DFT results

polar orthorhombic hafnia in Pca2_1, Hf vacancy, charge -1, spin 1/2, about C1 symmetry, nucleus: Hf with 7 O at 2.02 to 2.40 Å, 2.4 Å from the atom with the most spin by HSE06 (remark: the state is in doubt; the electron may be partly the host's own; the isotropic part lacks core polarization) -> principal ¹⁷⁷Hf hyperfine value (smallest in size) -1.43 MHz, principal ¹⁷⁷Hf hyperfine value (middle in size) -4.99 MHz, principal ¹⁷⁷Hf hyperfine value (largest in size) -5.05 MHz
gas-phase dissociation GeCl3(OtBu) → GeCl2(OtBu) + Cl by r2SCAN-D4//ωB97X-D3(BJ) (remark: not checked against measurements) -> bond dissociation energy at 0 K 3.75 eV
ZnO in P63mc, wurtzite structure, in shear on (11-22) along [11-2-3], other stresses relaxed by r2SCAN -> strain energy (at 17.5% shear strain) 47.6 meV/atom, strain energy (at 18.4% shear strain) 51.4 meV/atom, strain energy (at 19.2% shear strain) 55.3 meV/atom, strain energy (at 21% shear strain) 60.0 meV/atom
gaseous Sn(NMe2)3, name: tris(dimethylamido)tin by binary-encounter-Bethe (BEB) theory on Hartree-Fock orbitals with an ωB97M-V threshold (remark: not checked against measurements) -> electron-impact ionization rate coefficient (Maxwellian electrons, kT = 2 eV) 1.1e-15 m³/s, electron-impact ionization rate coefficient (Maxwellian electrons, kT = 3 eV) 6.9e-15 m³/s, electron-impact ionization rate coefficient (Maxwellian electrons, kT = 5 eV) 3.9e-14 m³/s, electron-impact ionization rate coefficient (Maxwellian electrons, kT = 10 eV) 1.9e-13 m³/s
Hf0.5Zr0.5O2 in the polar orthorhombic Pca2_1 structure with Al replacing 12.5% and Si replacing 6.25% of the cations, charge-balanced by vacancies on 3.12% of the O sites, stress-free, one quasi-random Hf13Zr13Al4Si2O62 cell, single domain, axis 1 the long one and 3 along the polarization as counted from fluorite by r2SCAN (remark: not checked against measurements; the polar phase is strongly distorted) -> piezoelectric constant e31 -1.88 C/m², piezoelectric constant e32 -1.16 C/m², piezoelectric constant e15 -0.41 C/m², piezoelectric constant e24 0.81 C/m²
Ag_2 on TiN(111) whose next N layer is fully replaced by NH, lowest form found, unreacted with the surface by PBEsol (remark: the same calculation in r2SCAN+rVV10 missed its lab check; an idealized termination) -> binding energy per atom against isolated adatoms (positive if bound) 0.67 eV, energy to detach one atom as an isolated adatom 1.33 eV, energy per atom relative to the bulk metal 1.71 eV, binding energy per atom against free atoms (positive if bound) 1.38 eV
alpha-quartz silicon dioxide, C-for-O substitution, charge -2, atom: Si with 3 O at 1.63 to 1.65 Å and 1 C at 1.78 Å, part of the defect by HSE06 ΔSCF on r2SCAN geometries (remark: such values missed their lab check; the frozen core may make Si's shifts 10 to 20% too large) -> core-level Si 2p binding-energy shift (relative to the perfect crystal) -3.04 eV
gas-phase reaction SiMeF3 → SiF3 + Me by r2SCAN-D4//PBE0-D3(BJ) -> bond dissociation enthalpy at 298 K 398.3 kJ/mol